Relaxed structures from a DFT study of a Ga vacancy near the interface of SiO2 on the polar faces of Al0.25Ga0.75N

They can include metastable forms and reference structures, such as a clean host or a free molecule. Learned potentials proposed many of the starting structures, and made any amorphous part.

A periodic cell (Al20Ga58H6N75O73Si33, charge -1), relaxed in r2SCAN:
265
Lattice="11.4786 0 0 -0.4415 11.4701 0 0.8757 -0.6175 24.9292" pbc="T T T"
N 2.302 8.829 0.43
N 8.507 7.175 0.481
N 4.614 11.05 0.528
N 9.428 4.156 0.661
N 6.259 4.877 0.745
N 3.311 5.711 0.717
N 0.176 6.44 0.696
N 5.439 7.93 0.672
N 1.897 0.408 0.848
N 7.251 1.907 0.836
N 1.061 3.397 0.843
N 10.774 9.563 0.811
N 7.81 10.32 0.805
N 10.405 1.13 0.89
N 4.167 2.691 0.966
Ga 10.31 7.713 1.231
Ga 4.099 9.293 1.205
Ga 6.792 0.074 1.255
Ga 3.76 0.839 1.299
Ga 11.172 4.698 1.346
Ga 8.052 5.403 1.254
Ga 1.933 7.024 1.279
Ga 7.237 8.517 1.321
Al 1.065 10.059 1.283
Al 0.619 1.657 1.442
Ga 9.047 2.389 1.376
Ga 2.813 3.973 1.438
Al 5.04 6.169 1.375
Al 9.51 10.855 1.404
Ga 5.947 3.159 1.524
N 6.735 0.065 3.178
N 8.047 5.443 3.219
N 10.294 7.729 3.186
N 4.097 9.231 3.18
N 1.108 9.986 3.195
N 3.736 0.855 3.277
N 0.663 1.655 3.299
N 9.015 2.397 3.31
N 11.182 4.691 3.286
N 5.036 6.202 3.258
N 1.989 7.008 3.257
N 7.177 8.515 3.267
N 9.469 10.812 3.268
N 2.841 3.999 3.369
N 5.965 3.165 3.462
Ga 7.657 10.33 3.841
Ga 1.962 0.325 3.875
Ga 10.372 1.127 3.92
Ga 7.271 1.777 3.884
Ga 4.144 2.643 3.939
Ga 1.051 3.444 3.943
Ga 9.392 4.21 3.926
Al 6.348 4.978 3.913
Al 3.296 5.762 3.93
Ga 0.165 6.491 3.893
Ga 8.529 7.23 3.941
Al 5.429 7.998 3.898
Al 2.39 8.757 3.891
Ga 10.777 9.501 3.853
Ga 4.573 11.001 3.889
N 7.623 1.209 5.72
N 5.233 8.035 5.695
N 7.673 11.063 5.686
N 1.959 0.341 5.823
N 10.473 1.137 5.849
N 6.34 4.997 5.813
N 3.248 5.749 5.83
N 8.638 7.147 5.79
N 2.334 8.751 5.817
N 10.73 9.535 5.802
N 4.114 2.638 5.892
N 1.009 3.46 5.875
N 9.424 4.146 5.871
N 0.209 6.44 5.855
N 4.53 10.985 5.872
Ga 9.095 2.328 6.445
Al 11.166 4.7 6.442
Al 1.927 6.98 6.423
Al 4.102 9.213 6.448
Ga 9.474 10.861 6.45
Ga 3.685 0.823 6.505
Ga 0.693 1.647 6.489
Ga 2.75 4.002 6.467
Ga 8.108 5.524 6.52
Ga 5.051 6.385 6.506
Ga 10.259 7.741 6.452
Ga 1.02 10.035 6.455
Al 6.592 -0.067 6.626
Ga 5.66 3.454 6.6
N 11.168 4.661 8.334
N 1.919 6.956 8.336
N 0.648 1.586 8.434
N 8.957 2.37 8.361
N 2.804 3.916 8.403
N 10.27 7.774 8.411
N 4.138 9.235 8.384
N 1.038 10.105 8.429
N 9.41 10.78 8.378
N 6.699 0.095 8.451
N 3.653 0.883 8.459
N 5.845 3.231 8.464
N 8.028 5.438 8.479
N 5.051 6.246 8.512
N 7.1 8.486 8.693
Ga 0.094 6.467 8.935
Ga 2.35 8.761 8.922
Ga 10.301 1.1 8.985
Ga 7.205 1.892 9.029
Al 4.08 2.663 8.98
Ga 1.016 3.401 9.048
Ga 9.396 4.167 9.011
Ga 3.274 5.693 9.036
Ga 7.637 10.227 9.017
Al 1.934 0.367 9.068
Ga 8.471 7.277 9.086
Ga 10.746 9.533 9.065
Ga 4.509 11.013 9.095
Al 6.326 4.992 9.164
Al 5.423 8.023 9.163
N 4.073 2.728 10.807
N 10.296 1.133 10.889
N 9.421 4.099 10.93
N 0.143 6.481 10.865
N 2.334 8.693 10.866
N 1.976 0.392 11.021
N 7.238 1.926 10.979
N 0.985 3.314 10.994
N 3.191 5.72 11.033
N 7.692 10.335 10.957
N 6.304 4.94 11.119
N 8.553 7.233 11.079
N 10.806 9.585 11.075
N 4.51 11.021 11.071
Al 1.86 6.953 11.173
N 5.297 8.077 11.209
Ga 6.784 0.12 11.549
Ga 3.788 1.002 11.543
Ga 11.182 4.677 11.515
Ga 9.424 10.841 11.538
Al 0.539 1.549 11.577
Al 9.009 2.374 11.568
Ga 5.812 3.094 11.591
Ga 7.208 8.547 11.641
Ga 1.149 10.047 11.569
Ga 2.732 3.905 11.672
Ga 8.162 5.419 11.672
Al 3.917 9.322 11.694
Ga 4.959 6.229 11.826
Ga 10.325 7.74 11.751
O 5.064 1.976 13.048
O 2.653 9.732 13.132
O 11.701 0.972 13.199
H 2.777 3.78 13.191
O 6.943 -0.03 13.327
O 9.292 2.13 13.264
O 11.368 5.116 13.266
H 10.623 7.869 13.254
O 8.67 5.201 13.397
O 7.507 8.925 13.438
O 4.959 5.997 13.657
O 9.084 11.036 13.78
Si 10.28 1.08 13.975
Si 7.494 10.408 14.042
Si 10.066 5.217 14.193
Si 5.202 2.264 14.656
O 3.267 7.69 14.657
Si 2.995 9.273 14.694
O 6.38 3.404 14.784
O 4.383 10.046 14.919
Si 4.124 6.345 14.986
O 3.728 2.711 15.155
O 10.074 6.546 15.165
O 10.155 4.005 15.257
O 2.974 5.227 15.289
O 10.611 1.456 15.514
O 5.605 1.014 15.588
O 6.914 10.458 15.572
O 1.15 3.219 15.708
Si 2.683 3.733 15.84
O 1.879 9.552 15.833
O 7.737 5.583 15.907
Si 5.373 10.909 15.86
Si 11.061 2.945 16.03
Si 7.117 4.065 16.076
Si 8.937 6.662 16.287
O 5.034 6.575 16.354
O 8.625 8.259 16.527
O 10.908 9.659 16.649
O 8.132 3.001 16.754
O 5.92 4.258 17.16
Si 0.955 9.396 17.168
O 2.983 3.744 17.409
Si 9.46 9.39 17.352
O 4.883 10.557 17.354
O 10.621 3.05 17.601
O 8.599 10.741 17.637
Si 5.58 5.755 17.677
O 9.459 6.172 17.744
O 1.059 7.934 17.911
Si 9.063 2.959 18.092
O 1.423 10.538 18.243
O 6.91 6.274 18.503
O 4.379 5.62 18.742
Si 3.12 4.595 18.754
O 9.869 8.906 18.848
Si 5.359 -0.458 18.904
O 8.874 1.582 18.895
O 1.813 5.531 18.943
Si 8.424 5.777 18.929
Si 8.46 0.032 18.971
O 4.469 0.891 19.102
O 8.573 4.163 19.077
O 6.885 -0.064 19.175
Si 1.375 7.055 19.265
Si 1.675 -0.381 19.772
O 3.364 3.43 19.834
O 4.436 9.726 19.786
O 2.099 1.164 19.991
O 2.608 7.792 20.002
Si 3.58 1.851 20.085
Si 9.949 9.834 20.188
O 11.173 10.879 20.178
O 8.901 6.499 20.287
O 11.574 6.869 20.26
O 8.641 10.763 20.276
Si 3.264 9.089 20.715
O 2.124 10.234 20.811
Si 10.192 7.113 21.058
O 10.067 8.708 21.318
O 4.367 1.896 21.489
O 5.786 -0.263 22.06
O 3.655 8.639 22.229
Si 5.27 1.157 22.586
O 10.114 6.444 22.558
O 6.172 8.61 23.113
O 5.362 4.16 23.241
O 1.561 7.31 23.222
O 6.48 1.924 23.349
O 11.501 4.279 23.252
O 2.772 4.699 23.332
O 10.23 1.916 23.35
O 8.798 4.089 23.363
O 7.418 6.237 23.392
O 8.202 -0.583 23.544
O 1.577 0.873 23.462
O 4.703 6.591 23.529
O 8.752 8.32 23.535
Si 2.709 8.372 23.546
Ga 6.015 10.344 23.488
O 2.034 9.866 23.642
O 10.345 10.356 23.562
O 4.15 0.67 23.727
Ga 7.04 3.707 23.733
Ga 1.209 5.569 23.68
Si 8.971 6.737 23.678
Ga 11.31 0.59 23.849
Si 10.234 3.46 23.777
Si 6.17 7.225 23.829
Si 4.221 5.063 23.85
Si 2.741 -0.056 24.02
Si 8.883 9.848 23.967
H 8.078 1.299 24.74
H 1.97 2.784 24.747
H 11.606 9.028 24.719
H 5.144 2.126 24.882

A periodic cell (Al20Ga58H6N75O73Si33, charge -1), relaxed in r2SCAN:
265
Lattice="11.4786 0 0 -0.4415 11.4701 0 0.8757 -0.6175 24.9292" pbc="T T T"
N 2.297 8.835 0.434
N 8.498 7.173 0.48
N 4.624 11.061 0.571
N 9.406 4.15 0.674
N 6.243 4.885 0.73
N 3.295 5.71 0.711
N 0.165 6.44 0.7
N 5.424 7.928 0.674
N 1.035 3.39 0.849
N 10.761 9.565 0.825
N 7.787 10.322 0.824
N 1.88 0.411 0.857
N 10.375 1.13 0.919
N 7.228 1.9 0.858
N 4.135 2.693 0.95
Ga 10.299 7.714 1.229
Ga 4.096 9.298 1.213
Ga 6.794 0.08 1.348
Ga 3.747 0.844 1.314
Ga 11.153 4.696 1.346
Ga 8.032 5.401 1.252
Ga 1.925 7.028 1.274
Ga 7.222 8.512 1.31
Al 1.055 10.062 1.287
Ga 9.014 2.388 1.411
Ga 2.788 3.971 1.434
Al 5.023 6.166 1.37
Al 9.488 10.849 1.431
Al 0.594 1.652 1.461
Ga 5.914 3.165 1.502
N 8.034 5.442 3.224
N 10.287 7.726 3.192
N 7.165 8.481 3.249
N 4.107 9.233 3.195
N 1.11 9.985 3.198
N 6.77 0.085 3.283
N 3.728 0.856 3.282
N 0.627 1.645 3.32
N 11.169 4.693 3.287
N 5.013 6.206 3.255
N 1.981 7.016 3.255
N 9.456 10.792 3.291
N 8.975 2.401 3.35
N 5.913 3.202 3.411
N 2.809 4 3.362
Ga 1.952 0.329 3.881
Ga 10.322 1.113 3.937
Ga 4.125 2.655 3.949
Ga 9.387 4.213 3.933
Al 6.322 4.978 3.921
Al 3.275 5.754 3.918
Ga 0.166 6.489 3.882
Ga 8.519 7.226 3.901
Al 5.425 7.984 3.873
Al 2.396 8.764 3.89
Ga 10.785 9.502 3.861
Ga 7.664 10.262 3.941
Ga 4.578 11.015 3.918
Ga 7.209 1.86 3.975
Ga 1.031 3.438 3.951
N 5.228 7.978 5.707
N 1.942 0.35 5.826
N 6.326 4.976 5.818
N 3.232 5.747 5.819
N 8.68 7.111 5.776
N 2.392 8.757 5.818
N 10.785 9.521 5.81
N 7.676 10.502 5.807
N 10.337 1.126 5.869
N 7.178 1.855 5.91
N 4.113 2.652 5.889
N 0.997 3.45 5.881
N 9.445 4.197 5.877
N 0.218 6.45 5.852
N 4.593 11.016 5.884
Al 1.949 6.992 6.425
Ga 9.419 10.77 6.445
Al 6.762 0.078 6.487
Ga 3.704 0.843 6.48
Ga 0.622 1.631 6.473
Ga 8.975 2.386 6.455
Ga 5.894 3.203 6.494
Ga 2.783 3.965 6.457
Al 11.182 4.704 6.452
Ga 8.072 5.487 6.523
Ga 5.044 6.287 6.509
Ga 10.306 7.754 6.459
Al 4.163 9.258 6.462
Ga 1.055 10.041 6.455
N 11.183 4.669 8.341
N 1.934 6.963 8.335
N 6.752 0.112 8.386
N 3.671 0.888 8.442
N 0.65 1.581 8.42
N 8.975 2.382 8.38
N 2.808 3.916 8.398
N 10.283 7.77 8.41
N 4.171 9.235 8.383
N 1.062 10.1 8.427
N 9.439 10.768 8.389
N 5.863 3.232 8.454
N 8.036 5.437 8.478
N 5.056 6.242 8.512
N 7.123 8.468 8.732
Al 4.116 2.677 8.945
Ga 0.119 6.465 8.938
Ga 2.378 8.767 8.917
Al 1.954 0.372 9.043
Ga 10.307 1.1 8.968
Ga 7.205 1.907 9.022
Ga 1.03 3.393 9.036
Ga 9.414 4.164 9.017
Ga 3.278 5.681 9.031
Ga 7.647 10.263 8.963
Ga 4.562 11.038 9.031
Al 6.32 4.958 9.14
Ga 8.512 7.241 9.095
Ga 10.771 9.535 9.064
Al 5.405 8.002 9.175
N 4.084 2.726 10.787
N 10.304 1.124 10.88
N 9.434 4.1 10.935
N 0.157 6.485 10.868
N 2.354 8.692 10.861
N 7.692 10.309 10.922
N 1.984 0.389 11
N 7.254 1.918 10.979
N 0.994 3.309 10.986
N 3.202 5.717 11.029
N 4.529 11.021 11.029
N 6.315 4.934 11.11
N 8.557 7.229 11.073
N 10.822 9.575 11.073
Al 1.878 6.953 11.174
N 5.314 8.072 11.196
Ga 6.791 0.116 11.523
Ga 3.797 0.995 11.49
Ga 11.199 4.673 11.515
Ga 9.431 10.832 11.508
Al 0.549 1.543 11.563
Al 9.02 2.367 11.559
Ga 5.822 3.084 11.579
Ga 1.165 10.05 11.555
Ga 2.747 3.891 11.66
Ga 8.164 5.402 11.669
Ga 10.339 7.737 11.745
Ga 7.215 8.541 11.651
Al 3.935 9.334 11.676
Ga 4.971 6.214 11.818
O 5.087 1.985 13.041
O 2.683 9.738 13.123
O 11.717 0.966 13.188
H 2.791 3.775 13.181
O 6.949 -0.063 13.299
O 9.308 2.131 13.257
O 11.385 5.125 13.264
H 10.581 7.857 13.257
O 8.686 5.228 13.394
O 7.535 8.913 13.437
O 4.98 6.011 13.65
O 9.095 11.035 13.762
Si 10.296 1.077 13.962
Si 7.512 10.402 14.032
Si 10.082 5.225 14.191
Si 5.221 2.269 14.646
O 3.278 7.692 14.652
Si 3.011 9.276 14.689
O 6.396 3.411 14.784
O 4.4 10.041 14.927
Si 4.14 6.349 14.979
O 3.747 2.712 15.156
O 10.165 4.004 15.245
O 10.095 6.547 15.17
O 2.992 5.227 15.274
O 10.626 1.454 15.502
O 5.628 1.015 15.572
O 6.934 10.462 15.56
O 1.164 3.221 15.695
Si 2.698 3.735 15.831
O 1.888 9.551 15.824
O 7.756 5.584 15.908
Si 5.393 10.913 15.857
Si 11.075 2.944 16.018
Si 7.132 4.067 16.077
O 5.049 6.576 16.348
Si 8.953 6.664 16.289
O 8.638 8.261 16.525
O 10.917 9.664 16.651
O 8.146 3.001 16.753
O 5.935 4.261 17.161
Si 0.966 9.398 17.163
O 2.988 3.759 17.402
Si 9.468 9.393 17.354
O 4.914 10.565 17.355
O 10.638 3.051 17.589
O 8.603 10.741 17.64
Si 5.594 5.759 17.674
O 9.476 6.178 17.747
O 1.067 7.937 17.908
Si 9.082 2.961 18.088
O 1.438 10.539 18.236
O 6.924 6.277 18.5
O 4.391 5.628 18.737
Si 3.131 4.603 18.75
Si 5.375 -0.451 18.906
O 8.896 1.585 18.893
O 1.826 5.539 18.949
Si 8.438 5.78 18.928
O 9.876 8.908 18.851
Si 8.472 0.037 18.975
O 4.478 0.895 19.095
O 8.592 4.166 19.073
O 6.897 -0.048 19.188
Si 1.383 7.063 19.266
Si 1.686 -0.374 19.763
O 3.381 3.435 19.826
O 4.448 9.734 19.787
O 2.102 1.174 19.972
O 2.614 7.808 20
Si 3.586 1.854 20.076
Si 9.959 9.837 20.189
O 11.185 10.879 20.17
O 8.911 6.503 20.288
O 11.582 6.876 20.263
O 8.654 10.768 20.279
Si 3.272 9.102 20.716
O 2.139 10.253 20.808
Si 10.199 7.119 21.061
O 10.075 8.714 21.323
O 4.363 1.886 21.485
O 5.783 -0.273 22.08
O 3.648 8.646 22.232
Si 5.259 1.15 22.589
O 10.113 6.451 22.562
O 6.156 8.628 23.141
O 5.351 4.164 23.229
O 1.556 7.312 23.229
O 11.486 4.278 23.271
O 2.76 4.702 23.325
O 6.464 1.923 23.352
O 10.215 1.914 23.358
O 8.786 4.09 23.362
O 7.409 6.25 23.385
O 8.209 -0.57 23.541
O 1.555 0.876 23.481
O 4.694 6.594 23.524
O 8.747 8.328 23.547
Si 2.702 8.378 23.548
Ga 6.023 10.365 23.525
O 2.02 9.868 23.649
O 10.342 10.353 23.591
O 4.132 0.664 23.725
Ga 7.026 3.706 23.726
Ga 1.198 5.569 23.683
Si 8.964 6.743 23.677
Si 10.217 3.456 23.788
Si 4.21 5.065 23.843
Si 6.158 7.231 23.831
Ga 11.289 0.592 23.877
Si 2.724 -0.053 24.029
Si 8.873 9.856 23.986
H 11.587 9.039 24.734
H 8.067 1.257 24.762
H 1.939 2.763 24.753
H 5.096 2.121 24.866

A periodic cell (Al20Ga58H6N75O73Si33, charge +1), relaxed in r2SCAN:
265
Lattice="11.4786 0 0 -0.4415 11.4701 0 0.8757 -0.6175 24.9292" pbc="T T T"
N 8.495 7.145 0.448
N 2.295 8.823 0.42
N 5.388 7.904 0.613
N 4.631 11.05 0.562
N 9.4 4.139 0.694
N 6.24 4.875 0.736
N 3.279 5.706 0.697
N 0.158 6.432 0.697
N 1.029 3.385 0.848
N 10.765 9.55 0.825
N 7.789 10.313 0.824
N 1.884 0.41 0.856
N 10.376 1.12 0.926
N 7.223 1.885 0.879
N 4.132 2.691 0.945
Ga 8.024 5.392 1.219
Ga 10.295 7.703 1.189
Ga 7.179 8.485 1.167
Ga 4.087 9.285 1.177
Ga 6.791 0.061 1.324
Ga 3.75 0.838 1.283
Ga 11.154 4.691 1.334
Al 5.005 6.156 1.343
Ga 1.919 7.025 1.256
Al 1.068 10.058 1.256
Al 0.598 1.646 1.45
Ga 9.016 2.375 1.401
Ga 2.782 3.97 1.419
Al 9.499 10.838 1.4
Ga 5.906 3.159 1.494
N 7.087 8.437 3.086
N 4.995 6.183 3.235
N 10.277 7.734 3.199
N 4.101 9.232 3.166
N 1.133 9.987 3.175
N 6.802 0.049 3.33
N 3.746 0.853 3.269
N 0.624 1.635 3.32
N 11.166 4.689 3.29
N 8.039 5.46 3.26
N 1.97 7.012 3.253
N 9.459 10.767 3.295
N 8.977 2.399 3.36
N 5.922 3.193 3.416
N 2.801 3.989 3.356
Ga 8.461 7.276 3.714
Ga 7.656 10.155 3.715
Ga 10.849 9.51 3.846
Ga 1.967 0.329 3.86
Ga 10.325 1.103 3.912
Ga 4.119 2.653 3.93
Ga 1.03 3.43 3.947
Ga 9.394 4.212 3.913
Al 6.308 4.982 3.898
Al 3.264 5.744 3.913
Ga 0.165 6.484 3.863
Al 5.387 7.964 3.851
Al 2.409 8.758 3.883
Ga 4.569 10.994 3.893
Ga 7.216 1.856 3.955
N 8.645 8.231 5.538
N 8.294 9.421 5.54
N 5.314 8.001 5.666
N 1.953 0.378 5.811
N 6.329 4.99 5.806
N 3.225 5.74 5.812
N 0.162 6.473 5.847
N 2.438 8.753 5.81
N 10.975 9.564 5.803
N 10.3 1.064 5.857
N 7.193 1.845 5.905
N 4.109 2.662 5.878
N 0.971 3.447 5.881
N 9.437 4.22 5.878
N 4.585 11.017 5.873
Al 1.959 7 6.419
Al 4.218 9.209 6.449
Ga 3.664 0.872 6.495
Ga 0.622 1.629 6.487
Ga 8.999 2.345 6.486
Ga 5.843 3.221 6.503
Ga 2.768 3.98 6.469
Al 11.189 4.718 6.476
Ga 5.037 6.356 6.502
Ga 10.454 7.863 6.519
Ga 1.192 10.064 6.491
Ga 9.628 10.725 6.507
Al 6.488 0.321 6.634
Ga 7.987 5.154 6.665
N 1.938 6.972 8.319
N 6.769 0.124 8.414
N 3.692 0.897 8.444
N 0.659 1.579 8.424
N 8.994 2.391 8.391
N 5.881 3.241 8.45
N 2.818 3.921 8.4
N 11.197 4.679 8.351
N 10.303 7.787 8.421
N 4.193 9.238 8.377
N 9.457 10.767 8.395
N 8.053 5.437 8.508
N 5.065 6.251 8.504
N 1.101 10.112 8.452
N 7.143 8.476 8.621
Ga 2.409 8.759 8.948
Ga 10.325 1.101 9.013
Al 4.123 2.688 8.97
Ga 3.285 5.699 9.042
Ga 0.144 6.473 8.973
Ga 7.666 10.218 9.012
Al 1.977 0.382 9.09
Ga 7.231 1.937 9.082
Ga 1.047 3.395 9.06
Ga 9.462 4.164 9.073
Ga 8.502 7.3 9.125
Ga 10.815 9.552 9.134
Ga 4.549 11.019 9.084
Al 6.301 4.978 9.184
Al 5.467 8.021 9.161
N 4.107 2.741 10.797
N 10.321 1.131 10.905
N 0.177 6.495 10.887
N 2.376 8.693 10.882
N 7.724 10.331 10.942
N 2.016 0.408 11.03
N 7.269 1.935 11.01
N 1.007 3.316 10.998
N 9.452 4.108 10.961
N 3.215 5.727 11.029
N 4.548 11.034 11.049
N 6.329 4.946 11.123
N 8.585 7.239 11.083
N 10.851 9.597 11.11
Al 1.895 6.962 11.233
N 5.34 8.084 11.194
Ga 6.818 0.119 11.552
Ga 3.831 1.022 11.567
Al 0.571 1.549 11.597
Al 9.04 2.377 11.6
Ga 5.83 3.101 11.618
Ga 11.22 4.682 11.55
Ga 1.208 10.066 11.629
Ga 9.448 10.844 11.592
Ga 2.764 3.905 11.672
Ga 8.18 5.425 11.696
Ga 7.235 8.554 11.666
Al 3.961 9.336 11.692
Ga 4.982 6.238 11.834
Ga 10.357 7.747 11.786
O 5.059 1.962 13.043
O 2.654 9.787 13.123
O 11.728 0.949 13.207
H 2.803 3.78 13.189
O 6.964 -0.041 13.322
O 9.33 2.13 13.284
O 11.4 5.143 13.286
H 10.626 7.879 13.289
O 8.701 5.21 13.403
O 7.541 8.924 13.447
O 4.974 6 13.651
O 9.105 11.034 13.762
Si 10.314 1.077 13.997
Si 7.51 10.406 14.058
Si 10.092 5.226 14.215
O 3.254 7.695 14.572
Si 5.2 2.266 14.661
Si 2.999 9.282 14.686
O 6.384 3.401 14.76
O 4.405 10.026 14.896
Si 4.114 6.36 14.968
O 3.729 2.724 15.149
O 10.09 6.555 15.175
O 10.168 3.998 15.252
O 2.971 5.236 15.265
O 10.635 1.45 15.532
O 5.6 1.005 15.572
O 6.92 10.462 15.577
O 1.155 3.225 15.712
Si 2.686 3.747 15.841
O 1.899 9.551 15.834
O 7.738 5.604 15.881
Si 5.371 10.903 15.858
Si 11.07 2.948 16.049
Si 7.111 4.087 16.055
O 5.009 6.617 16.336
Si 8.937 6.677 16.285
O 8.635 8.276 16.518
O 10.923 9.663 16.641
O 8.122 3.028 16.744
O 5.897 4.293 17.114
Si 0.965 9.397 17.169
Si 9.475 9.402 17.348
O 4.859 10.555 17.342
O 2.986 3.768 17.407
O 10.609 3.062 17.608
O 8.621 10.758 17.628
Si 5.564 5.785 17.654
O 9.45 6.179 17.74
O 1.071 7.931 17.898
Si 9.046 2.977 18.088
O 1.427 10.534 18.252
O 6.898 6.296 18.475
O 4.374 5.647 18.729
Si 3.125 4.61 18.756
O 9.883 8.921 18.848
Si 5.356 -0.459 18.893
O 8.846 1.599 18.885
Si 8.403 5.791 18.916
Si 8.461 0.042 18.956
O 1.813 5.534 18.967
O 4.48 0.896 19.107
O 8.55 4.179 19.076
O 6.887 -0.086 19.151
Si 1.372 7.062 19.26
Si 1.676 -0.366 19.773
O 3.391 3.442 19.83
O 4.433 9.73 19.784
O 2.097 1.183 19.976
O 2.587 7.811 20.016
Si 3.582 1.859 20.075
O 11.559 6.891 20.245
Si 9.946 9.851 20.185
O 11.18 10.885 20.2
O 8.874 6.52 20.275
O 8.645 10.787 20.268
Si 3.254 9.108 20.708
O 2.133 10.269 20.826
Si 10.173 7.134 21.025
O 10.033 8.723 21.325
O 4.346 1.89 21.5
O 5.795 -0.264 22.057
O 3.635 8.663 22.235
O 10.107 6.442 22.527
Si 5.258 1.148 22.578
O 6.152 8.615 23.103
O 5.339 4.143 23.243
O 1.537 7.305 23.233
O 11.48 4.256 23.291
O 2.737 4.671 23.325
O 7.39 6.23 23.346
O 6.464 1.911 23.364
O 10.181 1.895 23.397
O 8.785 4.105 23.391
O 8.213 -0.582 23.547
O 1.555 0.882 23.495
O 4.661 6.575 23.473
Si 2.686 8.373 23.53
Ga 6.028 10.351 23.48
Si 8.953 6.703 23.629
O 8.732 8.301 23.576
O 10.355 10.332 23.616
O 4.144 0.633 23.727
Ga 7.02 3.693 23.706
Ga 1.187 5.561 23.657
O 1.99 9.856 23.675
Si 10.208 3.444 23.796
Si 4.188 5.05 23.821
Si 6.127 7.207 23.768
Ga 11.29 0.581 23.861
Si 2.723 -0.061 24.02
Si 8.877 9.84 23.971
H 11.595 9.028 24.732
H 8.06 1.241 24.781
H 1.932 2.76 24.751
H 5.102 2.125 24.86
